Relaxed structures from a DFT study of these cases:
- C on O's site with added H near the interface of amorphous HfO2 on amorphous In3GaZn2O8
- C on O's site near the interface of amorphous HfO2 on amorphous In3GaZn2O8

They can include metastable forms and reference structures, such as a clean host or a free molecule. Learned potentials proposed many of the starting structures, and made any amorphous part.

A periodic cell (CGa10Hf40In30O159Zn20, charge +1, net moment 1 μB), relaxed in r2SCAN:
260
Lattice="11 0 0 0 11 0 0 0 26.6804" pbc="T T T"
O 4.362 5.719 0.33
In 1.731 9.245 0.291
O 5.082 10.971 0.496
Ga 0.826 4.072 0.737
O 3.486 8.243 0.722
In 9.613 1.821 0.945
O 10.491 5.37 0.881
Zn 5.063 1.843 1.074
O 0.423 7.748 1.112
O 6.992 5.279 1.414
Zn 6.905 7.373 1.425
O 7.425 9.647 1.475
O 8.857 7.329 1.553
In 9.626 9.374 1.801
O 0.561 2.601 1.887
O 0.71 10.176 1.922
O 1.935 5.029 1.985
In 4.85 9.495 1.973
In 1.844 0.94 2.059
In 3.661 6.481 2.108
Zn 7.235 0.38 2.331
In 8.878 5.255 2.316
O 3.557 2.146 2.396
Ga 0.745 6.445 2.415
O 9.248 0.39 2.466
O 6.405 2.239 2.496
Zn 5.924 4.097 2.47
O 9.126 3.189 2.722
O 5.39 7.594 2.75
O 3.132 10.394 2.963
Zn 3.02 3.773 3.307
O 2.132 7.311 3.312
O 4.585 5.003 3.47
O 5.786 10.677 3.551
O 10.517 5.877 3.655
Zn 4.279 0.875 3.801
In 1.567 9.219 3.773
Zn 7.76 2.421 3.924
In 10.971 3.407 3.946
O 10.284 9.061 3.894
O 0.715 1.28 4.214
O 7.89 5.627 4.204
In 9.98 0.111 4.51
In 5.762 6.58 4.643
In 9.247 7.362 4.674
O 1.845 3.857 4.827
O 8.025 0.672 4.9
O 7.282 8.072 4.92
In 6.646 9.928 5.332
O 3.549 1.384 5.457
O 7.026 3.089 5.61
O 9.768 3.656 5.616
Ga 8.066 4.645 5.812
O 3.869 6.9 5.753
O 1.883 9.195 5.84
In 1.569 1.347 6.181
In 2.594 5.263 6.183
O 6.297 5.465 6.307
O 4.768 9.709 6.413
O 10.731 0.097 6.514
O 9.899 7.97 6.554
Ga 3.401 8.442 6.625
Zn 5.461 3.574 6.798
Ga 4.278 0.446 6.873
In 7.646 1.459 6.875
Zn 0.312 9.216 6.976
O 7.498 10.396 7.197
O 5.598 1.583 7.428
O 8.788 5.326 7.428
O 0.989 5.559 7.435
O 3.77 4.165 7.454
In 10.547 4.009 7.626
O 2.732 0.418 7.851
O 0.84 2.332 7.929
Ga 9.126 7.073 7.911
O 9.062 2.345 8.049
Zn 6.373 6.081 8.077
O 2.934 8.109 8.438
In 10.325 0.621 8.544
O 6.316 4.113 8.734
O 7.512 7.58 8.707
O 0.513 9.769 8.895
Zn 1.382 6.676 8.97
In 6.987 9.661 9.028
Zn 2.16 2.078 9.324
O 10.375 7.01 9.273
Zn 5.448 1.36 9.426
In 2.644 9.988 9.44
In 4.321 4.48 9.472
O 4.97 10.43 9.575
In 7.999 3.411 9.668
O 5.254 6.469 9.669
O 9.031 10.031 9.674
O 9.987 4.239 9.829
O 7.295 1.385 9.864
O 4.01 2.489 9.91
O 2.654 5.608 10.195
Ga 10.504 8.78 10.245
O 10.341 1.266 10.511
O 2.262 0.575 10.702
In 3.651 7.391 10.652
Ga 9.738 5.921 10.786
O 1.281 7.855 10.77
In 6.892 7.11 10.928
O 7.914 5.306 11.101
O 6.63 9.153 11.146
In 8.518 0.427 11.236
O 1.68 3.056 11.177
O 9.119 7.672 11.291
O 3.448 9.242 11.542
In 10.664 3.079 11.578
Ga 5.101 10.162 11.563
Zn 0.719 0.383 11.782
In 3.55 1.956 11.948
O 8.52 2.64 11.93
O 10.78 9.688 12.017
In 2.137 4.844 12.119
O 5.396 0.906 12.222
O 4.083 4.05 12.246
O 10.772 5.23 12.221
O 5.011 6.88 12.376
In 1.333 8.396 12.787
C 8.003 3.131 13.03
O 10.801 1.502 13.102
Zn 7.545 5.062 13.101
In 9.066 8.707 13.092
O 8.152 10.625 13.102
Ga 5.157 5.171 13.237
O 2.14 6.483 13.476
O 2.568 0.979 13.56
O 5.22 9.889 13.647
O 7.564 7.348 13.738
O 7.361 2.335 13.751
Zn 5.719 8.03 13.82
O 10.639 7.606 13.946
O 1.198 3.902 13.956
Hf 6.37 0.506 14.228
Hf 0.147 5.682 14.29
Zn 3.391 10.372 14.303
Zn 9.694 0.65 14.577
Hf 1.137 2.004 14.656
O 2.241 8.781 14.687
O 4.209 5.266 14.986
O 5.07 1.972 15.118
O 9.391 5.282 15.199
Hf 3.074 6.972 15.376
O 0.417 10.948 15.378
O 8.053 0.336 15.47
O 10.302 2.415 15.516
Zn 7.952 6.65 15.483
O 4.869 7.956 15.61
Hf 5.588 3.897 15.824
O 1.308 6.022 15.975
O 2.384 2.346 16.235
O 5.795 10.807 16.189
O 3.069 10.698 16.275
O 6.706 5.447 16.423
O 7.337 2.802 16.455
Hf 9.17 3.691 16.511
Hf 1.315 9.767 16.64
Hf 4.263 1.171 16.87
O 7.641 7.945 16.933
Hf 5.767 8.939 17.147
Hf 7.716 0.888 17.338
O 2.547 7.828 17.337
O 4.536 3.457 17.386
O 10.751 8.204 17.351
O 0.11 4.151 17.547
O 9.439 10.702 17.712
Hf 1.981 3.323 17.904
Hf 0.862 6.564 17.907
O 8.701 4.828 18.112
O 9.216 2.147 18.191
O 5.875 1.265 18.338
Hf 9.009 8.796 18.323
Hf 7.031 6.027 18.365
O 5.327 7.41 18.43
O 1.244 10.691 18.449
O 4.472 9.902 18.499
O 7.178 9.993 18.481
O 3.313 1.869 18.681
O 2.224 5.148 18.801
O 0.845 2.169 19.108
Hf 10.461 0.583 19.236
O 5.985 4.78 19.342
Hf 10.072 3.729 19.429
Hf 3.651 8.159 19.427
Hf 5.2 2.982 19.489
O 10.706 5.889 19.547
O 8.312 7.217 19.483
O 1.515 7.677 19.714
O 10.03 9.434 19.968
Hf 5.878 10.704 20.026
Hf 2.471 0.677 20.115
O 6.811 2.418 20.498
O 8.664 4.53 20.648
O 4.49 1.033 20.731
O 9.795 1.975 20.68
Hf 1.542 5.738 20.748
O 3.63 6.581 20.712
O 2.685 9.708 20.726
O 5.058 9.039 20.9
O 0.592 0.182 21.003
O 0.462 3.991 21.056
Hf 9.288 6.354 21.148
O 4.256 3.691 21.157
Hf 0.679 9.072 21.213
O 7.34 10.63 21.337
O 2.262 1.921 21.727
O 0.119 6.975 21.889
Hf 7.515 3.468 21.979
Hf 0.264 2.125 22.118
O 8.031 7.611 22.09
Hf 4.42 5.49 22.27
O 6.426 5.183 22.377
O 2.268 5.617 22.604
Hf 3.897 9.123 22.62
Hf 4.136 2.141 22.67
Hf 8.201 9.527 22.664
O 1.961 8.56 22.823
O 10.222 9.391 22.782
O 8.877 5.344 23.034
O 4.181 0.024 23.11
O 6.196 2.347 23.215
O 8.934 2.592 23.242
O 4.815 7.364 23.276
O 4.049 4.035 23.645
O 0.583 0.666 23.723
O 0.451 3.247 23.813
Hf 7.272 6.578 23.808
Hf 1.359 6.879 23.881
O 8.621 10.916 24.225
O 7.272 8.642 24.256
Hf 9.735 4.201 24.54
O 3.207 1.821 24.556
Hf 7.524 1.687 24.66
Hf 10.499 10.233 24.707
O 3.756 9.181 24.848
O 6.13 0.181 24.9
O 10.937 5.896 24.903
O 5.763 5.78 24.987
O 2.809 6.302 25.081
O 0.59 8.494 25.243
Hf 4.121 0.105 25.269
Hf 1.174 1.871 25.283
O 8.026 3.51 25.432
O 8.425 6.238 25.459
Hf 3.858 4.294 25.616
Hf 4.505 7.369 25.608
Hf 7.273 9.894 26.089
O 10.844 0.538 26.204
O 10.585 3.098 26.174
O 9.281 9.138 26.202
O 5.291 3.111 26.334
O 2.157 3.5 26.273
Zn 6.748 4.65 26.302
Hf 10.03 7.104 26.359
O 2.385 0.294 26.502
O 6.063 8.268 26.55
O 7.934 0.957 26.604

A periodic cell (CGa10Hf40In30O159Zn20, charge +1, net moment 1 μB), relaxed in r2SCAN:
260
Lattice="11 0 0 0 11 0 0 0 26.6804" pbc="T T T"
O 4.376 5.711 0.345
In 1.735 9.226 0.266
O 5.091 10.97 0.498
Ga 0.835 4.062 0.729
O 3.481 8.232 0.738
In 9.624 1.812 0.932
O 10.512 5.375 0.904
Zn 5.088 1.835 1.068
O 0.409 7.764 1.12
O 7.015 5.265 1.412
Zn 6.909 7.355 1.417
O 7.434 9.65 1.479
O 8.855 7.321 1.567
In 9.627 9.374 1.784
O 0.583 2.592 1.894
O 0.715 10.187 1.907
In 1.882 0.934 1.974
O 1.945 5.025 1.976
In 4.875 9.48 1.954
In 3.665 6.481 2.116
Zn 7.238 0.395 2.307
In 8.889 5.248 2.33
O 3.576 2.138 2.392
Zn 5.916 4.1 2.443
Ga 0.744 6.435 2.395
O 9.253 0.393 2.462
O 6.426 2.252 2.501
O 9.152 3.186 2.752
O 5.401 7.582 2.755
O 3.141 10.39 2.93
Zn 3.032 3.767 3.282
O 2.123 7.305 3.308
O 4.601 4.997 3.479
O 5.791 10.684 3.539
O 10.519 5.903 3.654
In 1.564 9.223 3.716
Zn 4.26 0.848 3.801
Zn 7.757 2.44 3.942
O 10.287 9.079 3.882
In 0.003 3.394 3.951
O 0.704 1.291 4.24
O 7.903 5.623 4.224
In 9.974 0.121 4.496
In 5.798 6.576 4.646
In 9.261 7.37 4.655
O 1.868 3.914 4.794
O 8.026 0.685 4.9
O 7.306 8.09 4.864
In 6.653 9.93 5.314
O 3.526 1.369 5.451
O 9.832 3.726 5.627
O 7.083 3.107 5.654
O 3.886 6.935 5.686
Ga 8.11 4.668 5.848
O 1.881 9.258 5.777
In 1.566 1.25 6.195
In 2.643 5.294 6.151
O 6.337 5.515 6.35
O 4.769 9.731 6.353
O 10.71 0.067 6.5
O 9.908 7.963 6.533
Ga 3.397 8.475 6.558
Zn 5.506 3.603 6.82
Ga 4.276 0.445 6.87
In 7.643 1.422 6.902
Zn 0.335 9.19 6.961
O 7.504 10.361 7.174
O 5.589 1.589 7.398
O 3.815 4.225 7.449
O 1.071 5.625 7.425
O 8.82 5.347 7.462
In 10.662 4.055 7.601
O 2.753 0.372 7.874
O 0.894 2.32 7.9
Ga 9.12 7.118 7.92
O 9.129 2.328 7.985
Zn 6.416 6.096 8.148
O 2.935 8.123 8.333
In 10.363 0.6 8.534
O 6.329 4.071 8.723
O 7.52 7.658 8.716
O 0.549 9.782 8.851
Zn 1.489 6.773 8.952
In 7.045 9.803 9.097
O 10.426 7.101 9.24
Zn 2.175 2.01 9.338
Zn 5.443 1.396 9.414
In 8.109 3.4 9.51
In 4.329 4.508 9.476
In 2.681 9.898 9.485
O 7.312 1.128 9.643
O 4.964 10.453 9.627
O 10.178 4.287 9.717
O 9.093 10.058 9.734
O 5.304 6.463 9.777
O 4.021 2.517 9.923
O 2.681 5.657 10.243
Ga 10.537 8.846 10.246
O 10.469 1.233 10.479
O 2.341 0.523 10.731
O 8.02 5.385 10.698
Ga 9.857 5.964 10.683
O 1.335 7.985 10.726
In 3.764 7.285 10.946
In 7.009 7.186 10.957
In 8.566 0.614 11.245
O 1.69 3.035 11.181
O 6.673 9.21 11.218
O 9.163 7.681 11.334
O 8.503 2.789 11.545
In 10.636 3.081 11.505
O 3.549 9.192 11.608
Ga 5.139 10.223 11.588
Zn 0.796 0.433 11.855
In 3.551 1.988 11.968
O 10.807 9.742 12.047
In 2.081 4.83 12.142
O 10.753 5.238 12.194
O 5.457 1 12.262
O 4.075 4.086 12.27
Zn 7.783 4.381 12.283
O 5.269 6.776 12.524
In 1.315 8.395 12.787
O 10.772 1.577 13.087
In 9.099 8.847 13.088
O 8.175 10.858 13.15
Ga 5.026 5.137 13.423
O 2.307 6.57 13.357
O 2.498 1.03 13.549
O 5.146 9.989 13.687
C 6.825 4.421 13.859
O 10.644 7.605 13.893
Zn 5.714 8.152 13.89
O 1.213 3.98 13.966
O 7.579 7.849 13.993
Hf 6.297 0.576 14.272
Hf 0.036 5.692 14.316
Zn 3.3 10.431 14.327
Zn 9.627 0.788 14.55
Hf 1.062 2.099 14.691
O 7.3 3.499 14.734
O 2.158 8.838 14.702
O 5.047 1.98 15.142
O 4.112 5.305 15.091
O 9.36 5.349 15.263
O 0.322 0.026 15.406
Zn 7.888 6.652 15.406
Hf 3.032 7.039 15.393
O 7.959 0.852 15.478
O 10.252 2.599 15.486
O 4.823 8.004 15.633
Hf 5.567 3.92 15.923
O 1.249 6.115 15.899
O 2.338 2.326 16.244
O 5.836 10.786 16.206
O 3.022 10.692 16.296
Hf 8.838 3.663 16.405
O 6.684 5.489 16.472
Hf 1.219 9.787 16.632
Hf 4.21 1.143 16.908
O 7.614 7.919 17.006
O 7.027 2.837 17.063
Hf 5.763 8.903 17.194
Hf 7.61 0.899 17.441
O 2.524 7.804 17.353
O 10.744 8.216 17.356
O 4.367 3.454 17.459
O 0.244 4.288 17.576
O 9.371 10.7 17.697
Hf 2.052 3.354 17.922
Hf 0.828 6.494 17.885
O 8.737 4.844 18.026
O 9.243 2.163 18.109
Hf 8.999 8.787 18.332
O 5.739 1.136 18.42
Hf 7.039 6.031 18.401
O 5.301 7.368 18.45
O 1.2 10.693 18.443
O 4.431 9.841 18.512
O 7.146 9.973 18.55
O 3.269 1.79 18.695
O 2.266 5.21 18.837
O 0.829 2.204 19.089
Hf 10.442 0.611 19.191
Hf 10.09 3.75 19.324
O 5.988 4.765 19.364
Hf 3.595 8.124 19.405
Hf 5.207 2.96 19.464
O 8.313 7.213 19.517
O 10.685 5.903 19.556
O 1.474 7.678 19.732
O 10.005 9.448 19.978
Hf 2.438 0.666 20.146
Hf 5.827 10.661 20.07
O 6.823 2.37 20.46
O 9.761 1.994 20.629
O 8.652 4.524 20.59
O 2.652 9.699 20.734
O 4.455 1.016 20.774
Hf 1.527 5.747 20.753
O 3.605 6.593 20.754
O 5.019 8.995 20.918
O 0.551 0.202 20.994
O 0.435 3.999 21.046
O 4.264 3.665 21.146
Hf 9.288 6.327 21.145
Hf 0.649 9.07 21.203
O 7.282 10.618 21.401
O 2.236 1.929 21.747
Hf 7.532 3.438 21.922
O 0.106 6.966 21.914
Hf 0.22 2.141 22.077
O 8.024 7.586 22.107
Hf 4.42 5.459 22.251
O 6.429 5.155 22.372
O 2.261 5.588 22.616
Hf 3.873 9.088 22.621
Hf 4.125 2.12 22.659
Hf 8.18 9.5 22.677
O 1.937 8.547 22.835
O 10.204 9.383 22.791
O 8.875 5.314 23.026
O 4.164 10.991 23.122
O 6.202 2.33 23.192
O 8.941 2.568 23.215
O 4.806 7.338 23.301
O 4.053 4.019 23.646
O 0.566 0.66 23.712
O 0.437 3.241 23.807
Hf 7.265 6.548 23.798
Hf 1.357 6.857 23.873
O 8.608 10.894 24.246
O 7.259 8.615 24.279
Hf 9.731 4.194 24.527
Hf 7.521 1.677 24.632
O 3.201 1.802 24.558
Hf 10.499 10.228 24.693
O 6.125 0.175 24.901
O 10.935 5.883 24.913
O 3.734 9.162 24.872
O 5.765 5.763 25
O 2.805 6.29 25.103
Hf 1.167 1.876 25.248
O 0.578 8.482 25.248
Hf 4.12 0.089 25.261
O 8.03 3.489 25.419
O 8.427 6.218 25.46
Hf 3.862 4.294 25.613
Hf 4.506 7.354 25.606
Hf 7.273 9.89 26.086
O 10.85 0.543 26.198
O 10.587 3.107 26.184
O 9.28 9.13 26.213
O 5.296 3.116 26.348
O 2.165 3.484 26.272
Zn 6.763 4.635 26.297
Hf 10.027 7.096 26.355
O 2.391 0.281 26.512
O 7.928 0.958 26.611
O 6.044 8.277 26.58

A periodic cell (CGa10Hf40In30O159Zn20, charge -1, net moment 1 μB), relaxed in r2SCAN:
260
Lattice="11 0 0 0 11 0 0 0 26.6804" pbc="T T T"
O 4.375 5.705 0.335
In 1.74 9.221 0.267
O 5.09 10.969 0.487
Ga 0.832 4.059 0.731
O 3.489 8.227 0.724
In 9.619 1.811 0.935
O 10.499 5.361 0.892
Zn 5.085 1.832 1.078
O 0.425 7.74 1.107
O 7.017 5.261 1.407
Zn 6.909 7.349 1.412
O 8.856 7.317 1.545
O 7.425 9.654 1.471
In 9.618 9.366 1.788
O 0.574 2.585 1.885
In 4.873 9.48 1.95
O 0.704 10.176 1.889
In 1.869 0.93 1.985
O 1.945 5.025 1.968
In 3.668 6.476 2.11
Zn 7.24 0.387 2.339
In 8.889 5.245 2.338
O 3.571 2.135 2.395
Ga 0.749 6.432 2.403
O 9.249 0.385 2.458
O 6.431 2.248 2.498
Zn 5.926 4.097 2.453
O 5.403 7.58 2.74
O 9.145 3.18 2.756
O 3.132 10.384 2.918
Zn 3.033 3.765 3.295
O 2.128 7.312 3.301
O 4.602 4.997 3.471
O 5.777 10.678 3.536
O 10.514 5.903 3.651
In 1.547 9.226 3.717
Zn 4.244 0.84 3.81
O 10.275 9.065 3.88
Zn 7.748 2.452 3.961
In 10.996 3.383 3.969
O 0.696 1.279 4.24
O 7.892 5.606 4.234
In 9.956 0.109 4.503
In 5.79 6.573 4.649
In 9.256 7.362 4.677
O 1.861 3.935 4.79
O 7.299 8.086 4.846
O 8.006 0.689 4.902
In 6.642 9.922 5.316
O 3.508 1.354 5.46
O 9.825 3.744 5.643
O 7.068 3.107 5.68
O 3.874 6.94 5.672
O 1.862 9.28 5.776
Ga 8.097 4.668 5.875
In 1.547 1.195 6.208
In 2.625 5.305 6.166
O 6.331 5.529 6.369
O 4.758 9.724 6.355
O 10.681 0.045 6.508
Ga 3.376 8.477 6.547
O 9.896 7.925 6.568
Zn 5.487 3.604 6.846
Ga 4.262 0.435 6.881
In 7.625 1.407 6.922
Zn 0.322 9.167 6.978
O 7.5 10.34 7.173
O 5.569 1.586 7.407
O 1.054 5.63 7.448
O 3.8 4.247 7.471
O 8.799 5.306 7.52
In 10.673 4.041 7.614
O 2.744 0.346 7.893
O 0.882 2.293 7.909
O 9.117 2.324 7.998
Ga 9.1 7.085 7.959
Zn 6.329 6.113 8.168
O 2.888 8.115 8.299
In 10.341 0.582 8.545
O 6.284 4.076 8.745
O 7.487 7.642 8.728
O 0.532 9.779 8.858
Zn 1.487 6.777 8.981
In 7.021 9.794 9.1
Zn 2.167 1.959 9.338
O 10.392 7.093 9.296
Zn 5.429 1.384 9.424
In 8.113 3.47 9.47
In 4.284 4.508 9.513
In 2.675 9.845 9.514
O 7.289 1.056 9.604
O 4.935 10.432 9.643
O 10.189 4.289 9.74
O 5.252 6.471 9.825
O 9.079 10.021 9.75
O 3.999 2.499 9.919
O 2.643 5.67 10.276
Ga 10.529 8.844 10.264
O 10.446 1.207 10.495
O 2.328 0.493 10.745
O 7.999 5.36 10.71
Ga 9.827 5.949 10.742
O 1.323 8.032 10.729
In 6.995 7.178 10.943
In 3.753 7.223 11.141
In 8.523 0.592 11.229
O 1.673 3.009 11.2
O 6.675 9.215 11.24
O 9.117 7.65 11.412
O 8.464 2.76 11.491
In 10.606 3.065 11.5
Ga 5.135 10.218 11.602
O 3.547 9.185 11.655
Zn 0.776 0.43 11.86
In 3.544 1.975 11.965
O 10.784 9.739 12.084
O 4.072 4.098 12.225
In 2.06 4.808 12.16
O 10.762 5.216 12.227
O 5.462 1.006 12.255
Zn 7.62 4.252 12.258
O 5.378 6.797 12.569
In 1.326 8.414 12.798
O 10.783 1.597 13.1
In 9.105 8.848 13.145
O 2.488 6.636 13.239
O 8.178 10.894 13.16
Ga 5.102 5.09 13.376
O 2.509 1.032 13.562
O 5.164 10.012 13.706
C 6.928 4.63 13.933
O 10.688 7.569 13.88
Zn 5.78 8.192 13.925
O 1.253 3.996 14.001
Hf 6.331 0.593 14.282
O 7.636 8.082 14.3
Zn 3.321 10.435 14.335
Hf 0.018 5.667 14.351
Zn 9.644 0.791 14.551
Hf 1.081 2.101 14.704
O 7.344 3.49 14.743
O 2.174 8.835 14.714
Zn 7.668 6.267 14.86
O 5.058 1.975 15.136
O 4.138 5.293 15.051
O 9.395 5.322 15.315
O 0.351 0.02 15.402
Hf 3.089 7.03 15.363
O 7.99 0.872 15.498
O 10.283 2.591 15.51
O 4.84 8.012 15.649
Hf 5.619 3.934 15.897
O 1.294 6.133 15.869
O 5.877 10.796 16.227
O 2.36 2.32 16.251
O 3.054 10.696 16.305
Hf 8.825 3.638 16.395
O 6.696 5.482 16.519
Hf 1.254 9.78 16.628
Hf 4.248 1.152 16.909
O 7.021 2.823 17.09
O 7.592 7.913 17.14
Hf 5.812 8.89 17.206
O 4.389 3.461 17.444
O 2.558 7.798 17.351
O 10.787 8.216 17.359
Hf 7.627 0.89 17.456
O 0.303 4.308 17.576
O 9.408 10.69 17.679
Hf 2.099 3.361 17.921
Hf 0.867 6.493 17.869
O 8.764 4.81 18.038
O 9.264 2.148 18.115
Hf 9.023 8.78 18.315
O 5.752 1.144 18.436
Hf 7.101 6.059 18.378
O 1.234 10.689 18.445
O 5.3 7.37 18.465
O 4.46 9.85 18.533
O 7.185 10.017 18.586
O 3.299 1.8 18.7
O 2.313 5.221 18.841
O 0.856 2.206 19.077
Hf 10.469 0.6 19.182
Hf 10.124 3.743 19.306
Hf 5.252 3 19.441
O 6.027 4.797 19.372
Hf 3.619 8.131 19.391
O 8.391 7.209 19.539
O 10.725 5.894 19.552
O 1.491 7.684 19.728
O 10.025 9.476 19.98
Hf 2.467 0.669 20.14
Hf 5.846 10.675 20.078
O 6.848 2.378 20.459
O 9.793 1.985 20.624
O 8.7 4.506 20.601
Hf 1.554 5.75 20.742
O 2.675 9.702 20.739
O 4.471 1.02 20.786
O 3.619 6.614 20.768
O 5.049 9.001 20.931
O 0.585 0.206 20.994
O 0.468 3.997 21.043
O 4.289 3.673 21.133
Hf 9.323 6.313 21.145
Hf 0.67 9.077 21.192
O 7.289 10.633 21.43
O 2.258 1.937 21.742
Hf 7.552 3.446 21.92
O 0.131 6.964 21.914
Hf 0.244 2.143 22.068
O 8.052 7.574 22.109
Hf 4.438 5.462 22.241
O 6.445 5.157 22.37
Hf 4.142 2.123 22.65
O 2.278 5.584 22.612
Hf 3.891 9.087 22.614
Hf 8.202 9.491 22.668
O 1.954 8.546 22.832
O 10.228 9.382 22.786
O 8.883 5.302 23.028
O 4.165 10.993 23.121
O 6.215 2.332 23.186
O 8.954 2.562 23.212
O 4.827 7.335 23.303
O 4.067 4.022 23.638
O 0.583 0.659 23.709
O 0.447 3.24 23.803
Hf 7.277 6.545 23.796
Hf 1.367 6.856 23.862
O 8.625 10.887 24.235
O 7.279 8.614 24.27
Hf 9.741 4.189 24.528
Hf 7.535 1.668 24.619
O 3.215 1.812 24.557
Hf 10.513 10.225 24.69
O 6.134 0.17 24.889
O 10.945 5.88 24.905
O 3.753 9.161 24.865
O 5.778 5.755 24.998
O 2.815 6.287 25.091
Hf 1.174 1.872 25.25
O 0.587 8.479 25.241
Hf 4.126 0.091 25.256
O 8.032 3.483 25.408
O 8.438 6.211 25.452
Hf 3.866 4.286 25.605
Hf 4.515 7.348 25.598
Hf 7.281 9.89 26.08
O 10.852 0.542 26.19
O 10.59 3.097 26.175
O 9.288 9.127 26.205
O 5.294 3.108 26.346
O 2.164 3.49 26.266
Zn 6.764 4.62 26.297
Hf 10.035 7.091 26.352
O 2.391 0.279 26.497
O 7.939 0.953 26.59
O 6.059 8.268 26.56
